a single gas-phase pair of neutral Rh and Tl atoms (most stable electronic state found within the spin-unrestricted approach) was studied in scalar-relativistic r2SCAN, where its ⟨S²⟩ value at R = 0.4 Å equals 2.01, its ⟨S²⟩ value at R = 0.45 Å equals 2.00, its ⟨S²⟩ value at R = 0.5 Å equals 1.00, its ⟨S²⟩ value at R = 0.6 Å equals 0.00, its ⟨S²⟩ value at R = 0.7 Å equals 0.00 and its ⟨S²⟩ value at R = 0.8 Å equals 0.00.
a single gas-phase pair of neutral Ca and Se atoms (most stable electronic state found within the spin-unrestricted approach) was studied in scalar-relativistic r2SCAN, where its ⟨S²⟩ value at R = 2 Å equals 0.00 and its ⟨S²⟩ value at R = 2.2 Å equals 0.00.
a single gas-phase pair of neutral Ge and Rh atoms (most stable electronic state found within the spin-unrestricted approach) was studied in scalar-relativistic r2SCAN, where its ⟨S²⟩ value at R = 0.3 Å equals 0.75, its ⟨S²⟩ value at R = 0.35 Å equals 0.76, its ⟨S²⟩ value at R = 0.4 Å equals 0.76, its ⟨S²⟩ value at R = 0.45 Å equals 0.76, its ⟨S²⟩ value at R = 0.5 Å equals 3.75 and its ⟨S²⟩ value at R = 0.6 Å equals 0.76.
a single gas-phase pair of neutral Cu and Pt atoms (most stable electronic state found within the spin-unrestricted approach) was studied in scalar-relativistic r2SCAN, where its ⟨S²⟩ value at R = 1.4 Å equals 0.75, its ⟨S²⟩ value at R = 1.5 Å equals 0.75, its ⟨S²⟩ value at R = 1.6 Å equals 0.75, its ⟨S²⟩ value at R = 1.8 Å equals 0.76, its ⟨S²⟩ value at R = 2 Å equals 0.76 and its ⟨S²⟩ value at R = 2.2 Å equals 0.76.